{"formula": "orthorhombic Zr3SiO", "sg": "Cmcm", "case": "(131) surface plane", "xc": "r2SCAN+rVV10", "surface energy [J/m²]": 2.0}
{"formula": "AlSiP3", "sg": "Pnma", "case": "(100) surface", "xc": "r2SCAN", "surface energy [J/m²]": 0.9}
{"formula": "trigonal W2Al", "sg": "P-3m1", "case": "(11-20) surface plane", "xc": "r2SCAN", "surface energy [J/m²]": 2.7}
{"formula": "orthorhombic Sr2PdGe", "sg": "Amm2", "case": "(001) surface plane", "xc": "r2SCAN", "surface energy [J/m²]": 0.5}
{"formula": "RbGd2AgS4", "sg": "Cmcm", "case": "(131) surface", "xc": "r2SCAN+rVV10", "surface energy [J/m²]": 0.7}
{"formula": "tetragonal AuPN2", "sg": "I-42d", "case": "(111) surface plane", "xc": "r2SCAN", "remark": "may be polar", "surface energy [J/m²]": 0.8}
{"formula": "Pd12Cu6Sb", "sg": "R-3", "case": "(21-31) surface", "xc": "r2SCAN", "surface energy [J/m²]": 1.5}
{"formula": "monoclinic K3As2Te4", "sg": "C2/c", "case": "(111) surface plane", "xc": "r2SCAN", "surface energy [J/m²]": 0.2}
{"formula": "hexagonal KZnAs", "sg": "P6_3/mmc", "case": "(11-22) surface plane", "xc": "r2SCAN+rVV10", "surface energy [J/m²]": 0.7}
{"formula": "HfZr5Si4", "sg": "P4/m", "case": "(100) surface", "xc": "r2SCAN", "surface energy [J/m²]": 2.1}
{"formula": "Co5Ga6", "sg": "Immm", "case": "(011) surface", "xc": "r2SCAN", "surface energy [J/m²]": 1.7}
{"formula": "HoTaO4", "sg": "C2/c", "case": "(010) surface", "xc": "r2SCAN", "surface energy [J/m²]": 0.8}
{"formula": "tetragonal MgPdAl6", "sg": "P4/mmm", "case": "(101) surface plane", "xc": "r2SCAN", "surface energy [J/m²]": 1.1}
{"formula": "TaNi6Ga", "sg": "P4/mmm", "case": "(112) surface, no spin", "xc": "r2SCAN", "surface energy [J/m²]": 2.3}
{"formula": "cubic InAl3As4", "sg": "P-43m", "case": "(310) surface plane", "xc": "r2SCAN+rVV10", "surface energy [J/m²]": 1.1}
{"formula": "γ-Cu5Zn8", "case": "(411) surface plane", "xc": "PBEsol", "surface energy [J/m²]": 1.5}
{"formula": "rhombohedral Y6Se3S2", "sg": "R-3m", "case": "(0001) surface plane", "xc": "r2SCAN", "surface energy [J/m²]": 1.1}
{"formula": "rhombohedral HgGa4Sb4Te", "sg": "R3m", "case": "(0001) surface plane", "xc": "r2SCAN+rVV10", "remark": "may be polar", "surface energy [J/m²]": 0.5}
{"formula": "rhombohedral HgCd4Te5", "sg": "R3m", "case": "(11-23) surface plane", "xc": "r2SCAN+rVV10", "surface energy [J/m²]": 0.4}
{"formula": "trirutile Al2TeO6", "case": "(101) surface plane", "xc": "r2SCAN", "surface energy [J/m²]": 1.5}
{"formula": "monoclinic La3AgSn3", "sg": "C2/m", "case": "(20-1) surface plane", "xc": "r2SCAN", "surface energy [J/m²]": 0.6}
{"formula": "triclinic RhTe7Se32", "sg": "P1", "case": "(001) surface plane", "xc": "r2SCAN+rVV10", "remark": "perhaps lowered by a distortion", "surface energy [J/m²]": 0.2}
{"formula": "BaPd2Au3", "sg": "P6/mmm", "case": "(11-20) surface", "xc": "r2SCAN", "surface energy [J/m²]": 1.1}
{"formula": "triclinic Ba4AuSn11O16", "sg": "P1", "case": "(011) surface plane", "xc": "r2SCAN", "surface energy [J/m²]": 0.4}